{"compound": "NbS8Sn3", "system": "Ta dopant on a Nb site (Ta_Nb) in a sheet, substituted fraction x = 1/4", "method": "HSE12", "remark": "doubtful: this k-mesh is coarse for a metal", "work function Φ [eV]": 5.8}
{"compound": "FeAs4", "space_group": "C2/m", "system": "(001) surface, 9.3 Å film", "method": "OFR2", "remark": "doubtful: it includes the strain energy of another functional's geometry", "surface energy [J/m^2]": 1.3}
{"compound": "Ti6VMoC6N2", "space_group": "Pm", "method": "PET-OMAD-S (machine-learned potential)", "aggregate shear-wave velocity V_S [km s⁻¹]": 5.428, "elastic Debye temperature θ_D [K]": 842.7}
{"compound": "Pt2Se3Te", "space_group": "P21/m", "system": "sheet, 1 layer", "method": "rVV10", "cleaving energy [J/m^2]": 0.6}
{"compound": "monoclinic PSbSnZn(010) surface", "space_group": "Cc", "system": "8.4 Å thick", "method": "r2SCAN+SOC", "remark": "doubtful: it includes the strain energy of another functional's geometry", "surface energy [J/m^2]": 0.6}
{"compound": "wurtzite-derived N3PZn2", "system": "Ni dopant on a P site (Ni_P), 25% Ni substitution", "method": "DFT (LDA)", "total magnetization of the cell [Bohr magnetons]": 0.999, "largest on-site spin moment [Bohr magnetons]": 0.501}
{"compound": "HfSbTe4", "space_group": "C2/m", "method": "r2SCAN+D3(BJ)", "ΔH_f [eV per atom]": -0.5}
{"compound": "orthorhombic Mo4Nb2W", "space_group": "Fmm2", "method": "DFT-PBEsol", "near-Fermi-level density of states (DOS, window half-width ≈ 0.4 eV) [states/eV per atom]": 0.575}